| Compound | Symmetry | Functional | Remark | ΔHf [eV per atom] |
|---|---|---|---|---|
| Al6P3As2Sb | P3m1 | PET-OMAD-S (machine-learned potential) | - | -0.41 |
| MgCdZn4O6 | Cm | LDA | doubtful: it includes the strain energy of another functional's geometry | -1.69 |
| Ga3B3N4Sb2 | P3m1 | rev-vdW-DF2 | - | 0.37 |
| ordered CrP0.5As0.5 | Pmn21 | PBE | - | -0.33 |
| H2InFeSe4 | Pm | LDA | - | -0.17 |
| AlBNSb | P-6m2 | PBE+D3 | - | 0.31 |
| LiEu2Si3 | C2/m | PBE+U | - | -0.47 |
| Rb2Ag2Ti2PN3 | Fmm2 | PW91 | - | -0.44 |